wurtzite AlN with In on 8.33% of the cation sites and La on 8.33% of the cation sites, stress-free, one quasi-random Al40In4La4N48 cell, uniform polarization reversal through the layered hexagonal structure; HSE06 on r2SCAN+rVV10 geometries; calculated energy gap (at the transition state) 3.23 eV